Simulation summary

Task: estimate the r²SCAN result for Hf2ZrN2 (R3m, rhombohedral) (at 2.5 GPa).
Answer: optical reflectivity at a wavelength of 589 nm 49.22 %, refractive index at 589 nm 2.767, absorption index k at 589 nm 2.758, refractive index at 193 nm 2.416 and absorption index k at 193 nm 1.719

Task: estimate the r²SCAN result for CaIrAu (Imma, orthorhombic).
Answer: optical reflectivity at a wavelength of 589 nm 57.64 %, refractive index at 589 nm 2.655, absorption index k at 589 nm 3.422, refractive index at 193 nm 1.486 and absorption index k at 193 nm 1.233

Q: What does PBEsol give for nickel monoxide (P3m1, trigonal)?
A: The optical reflectivity at a wavelength of 589 nm is 67.49 %, the refractive index at 589 nm is 1.181, the absorption index k at 589 nm is 3.126, the refractive index at 193 nm is 1.508 and the absorption index k at 193 nm is 1.155.
In the lab, NiO (bunsenite) shows a refractive index of 2.37 (at 671 nm, lithium light).

Task: estimate the r²SCAN result for manganese monoxide (P63mc, hexagonal) (in the CdO lattice).
Answer: optical reflectivity at a wavelength of 589 nm 9.971 %, refractive index at 589 nm 1.868, absorption index k at 589 nm 0.272, refractive index at 193 nm 2.081 and absorption index k at 193 nm 1.545
In the lab, unstrained MnO (manganosite, Fm-3m) shows a refractive index of 2.16 (red light).